DFT (r2SCAN) predicts that Y10PtAl3 [P6_3/mmc] has a Vzz(Pt) of 50.6 ×10²¹ V/m² and a platinum electric field gradient (EFG) asymmetry parameter of 0.00.
DFT (r2SCAN) predicts that MoNiIr [Imm2] has a Vzz(Ir) of 9.86 ×10²¹ V/m², an iridium electric field gradient (EFG) asymmetry parameter of 0.47, a modulus of the iridium nuclear quadrupole coupling e²Qq/h of 195 MHz and a position of the highest-frequency peak in the iridium NQR spectrum of 101 MHz.
DFT (r2SCAN) predicts that Co5Pt [Amm2] has a Vzz(Pt) of -8.16 ×10²¹ V/m² and a platinum electric field gradient (EFG) asymmetry parameter of 0.61.
DFT (r2SCAN) predicts that Ba8Pt2Ag3 [C2/m] has a Vzz(Pt) of 4.77 ×10²¹ V/m² and a platinum electric field gradient (EFG) asymmetry parameter of 0.89.
DFT (r2SCAN) gives Sc2OsGa [P4/mmm] a Vzz(Os) of 18.3 ×10²¹ V/m² and an osmium electric field gradient (EFG) asymmetry parameter of 0.00.
DFT (r2SCAN) gives Ca2IrO4 [P-62m] a Vzz(Ir) of -12.1 ×10²¹ V/m², an iridium electric field gradient (EFG) asymmetry parameter of 0.48, a modulus of the iridium nuclear quadrupole coupling e²Qq/h of 238 MHz and a position of the highest-frequency peak in the iridium NQR spectrum of 123 MHz.
DFT (r2SCAN) predicts that CaAuZnAl2 [Imm2] has a Vzz(Au) of -10.5 ×10²¹ V/m² and a gold electric field gradient (EFG) asymmetry parameter of 0.57.
DFT (r2SCAN) predicts that SrPt3Al9 [R32] has a Vzz(Pt) of -2.78 ×10²¹ V/m² and a platinum electric field gradient (EFG) asymmetry parameter of 0.97.